First-principles data

Calculations on an O atom (bonded to 2 In, 1 Ga and 1 Zn; 3.21 Å from the defect) at an O vacancy (charge 0; the missing O was bonded to 1 Ga and 3 Zn; nearest metals Zn at 1.7 Å, Zn at 1.8 Å, Ga at 1.8 Å, Zn at 2.6 Å and In at 3.4 Å) in amorphous InGaZnO₄ (a-InGaZnO₄) with HSE06 on r2SCAN geometries (remark: such values missed their lab check; a learned potential made the glass) yield an electric quadrupole coupling constant C_Q of the O-17 nucleus of -3.03 MHz.